[r2SCAN+D3(BJ)+SOC] Hf2Ge (space group I4/mcm, no. 140), uniaxial [110] strain of -3%: volume = 18.6 Å³/atom
[PBEsol0] SnSi5 (space group C222, no. 21), fixed GeSi5 cell: theoretical smallest direct gap = 1.412 eV